Calculated properties

crystal & symmetry & system & functional & remark & result \\
\hline
diamond cubic Si & Fd-3m & interstitial Li next to interstitial O, charge +1, Cs symmetry & HSE06 at r2SCAN's lattice & - & mean distance from O to 2 Si neighbours (for the defect's O, 64-site cell, one k-point) 1.644 Å; bond length Li-O (at the defect, 64-site cell, one k-point) 1.841 Å \\
isolated neutral Ne–P atom pair & - & lowest-energy electronic state found & scalar-relativistic r2SCAN & - & highest occupied orbital energy (0.1 Å apart) -2.56 eV; highest occupied orbital energy (0.125 Å apart) -2.73 eV; highest occupied orbital energy (0.15 Å apart) -2.99 eV; highest occupied orbital energy (0.2 Å apart) -3.60 eV; highest occupied orbital energy (0.25 Å apart) -4.10 eV; highest occupied orbital energy (0.3 Å apart) -4.39 eV \\
O interstitial defect in a low-density amorphous InGaZnO$_4$ network (4.75 g cm⁻³) & - & site giving a peroxo group in the 0 state, bound through one O to two In at 2.17 and 2.25 Å and through the other to Zn at 2.09 Å and In at 2.16 Å, E$_F$ at the CB edge, μ_O taken from ½O$_2$ & HISS & a learned potential made the glass; not checked against measurements, and a related check on crystals missed; a single hole may be bound too weakly; one site in one model; includes a lasting rearrangement of the glass & formation energy (charge -1) -0.29 eV \\
α-cristobalite SiO2(101) with 4.9 single silanols per nm² & - & band of the rock of CH3 bonded to N (the lower in wavenumber of 2 such; 4 modes per cell) at the reacting site after the step O-H* + Hf(NEtMe)4 → O-Hf(NEtMe)3* + HNEtMe, 1.6 nm² cell & r2SCAN+rVV10 & such values missed their lab check in r2SCAN+rVV10; the product may have lower forms & harmonic wavenumber (intensity-weighted mean) 1121 cm-1 \\
adsorbate-free Ru (0001) facet & - & W atom (in F3W; bonded to 3 F, and to 2 Ru of the surface) of the adsorbed product of the step WF4* → WF3* + F* (earlier: WF6 dissociates at its bond to F, then the fragment gives F to the face), adsorbate coverage of 0.99 per nm² & r2SCAN+rVV10 & the product may have lower forms & shortest bond length W-F 1.88 Å; longest bond length W-F 1.96 Å; shortest bond length W-Ru (to the surface) 2.37 Å; longest bond length W-Ru (to the surface) 2.40 Å; height above the adsorbate-free surface's top heavy atom 1.9 Å \\
bare RuAl(110) & - & surface Ru atom (bonded to H, 6 Al and 4 Ru, and to C of the adsorbate; level with the adsorbate-free surface's top heavy atom; one of 2 alike) beside intact adsorbed CoCp2, coverage 1.00 per nm² & RPBE ΔSCF on r2SCAN+rVV10 geometries & its lab check passed, but had no case like this; partly dissociated, with a bond stretched by over 18%; at best metastable, as a reacted form is lower & core-level Ru 3d5/2 binding-energy shift (relative to the substrate's own line) 0.28 eV \\
SiH$_2$F on Si-terminated Mo$_5$Si$_3$(110) & - & - & rev-vdW-DF2 & - & net Bader charge on the adsorbate -0.25 e; work function change on adsorption (one adsorbate per 1.01 nm²) 0.18 eV; highest harmonic wavenumber of the adsorbate 2115 cm-1 \\
step *Rh(acac)3 → *Rh(CH$_3$C(O)CHC(CH$_2$)O)(acac)2 + *H on the (111) facet of rhodium & - & acac: acetylacetonate & RPBE//rev-vdW-DF2 & - & energy of the transition state relative to the gas-phase reactant 2.06 eV \\